DFT results

When chlorine incorporated on the fluorine sublattice in a sheet of AcFBrI (1 out of 9) is calculated with r²SCAN, the calculated widest band gap in the vicinity of the Fermi level is 4.286 eV and the calculated HOMO-LUMO gap is 4.286 eV.
When tungsten incorporated on the tantalum sublattice (8-fold site) in Ta4Al3 in P6/mmm, no. 191 (1 out of 16) is calculated with r²SCAN, the cell parameter a is 5.099 Å, the c lattice constant is 5.109 Å, the average bond length at the dopant site (8 nearest neighbors) is 2.764 Å and the volume change per atom is -0.684 %.
When germanium incorporated on the gallium sublattice (site 1 of 2) in GaAlB2N4 in P3m1, no. 156 (25% Ge doping) is calculated with r2SCAN+D3(BJ), the total magnetic moment per cell is 1 μ_B and the maximum local spin moment is 0.217 μ_B.
We ran HSE06 on Cd5ZnS3Te3 in Cm, no. 8 and found that its calculated widest band gap in the vicinity of the Fermi level is 1.514 eV and its calculated HOMO-LUMO gap is 1.514 eV.